First-principles data

At the r²SCAN level, a configurationally random alloy of Gd0.875Y0.125TaO4 (space group C2/c) shows a net spin moment m_s of 0.00 μB/atom.
At the r²SCAN level, a configurationally random alloy of Hf0.625Cr0.375O2 (space group P21/c) shows a net spin moment m_s of 0.00 μB/atom and a departure of the cell volume from Vegard's law (positive if larger) of 0.8 %.